Computed values

formula & case & method & remark & result \\
\hline
hexagonal La$_{2}$O$_{3}$(0001) hydroxylated to 10.0 OH groups/nm² & O atom (in C5H7O2; bonded to C, and to 2 La of the surface) of reacted acetylacetone (enol) (split into C5H7O2 (on La) and H (on O)), adsorbed at a surface density of 0.83 × 10¹⁴ per cm² & r2SCAN ΔSCF on r2SCAN+rVV10 geometries & not checked against measurements; one of several forms of this termination; the surface is metastable, as it has a lower form; other products may be lower & initial-state part of the O 1s shift (relative to O bonded to C in gaseous Hacac) -0.49 eV \\
α-cristobalite SiO$_{2}$(101) slab with single (Q3) silanols at a coverage of 4.9 nm⁻² & O atom (in C9H17N2O3Ti; bonded to 2 O) of the adsorbed product of the step O-Ti(C5H5)(NMe2)2* + O3 → O-Ti(NMe2)2(C5H5O3)* (earlier: TiCp(NMe2)3 binds at O-H and loses NMe2 as HNMe2), adsorbed at a surface density of 0.61 × 10¹⁴ per cm² & r2SCAN ΔSCF on r2SCAN+rVV10 geometries & its lab check passed, but had no case like this; the product may have lower forms & initial-state part of the O 1s shift (relative to the substrate's own line) 3.07 eV \\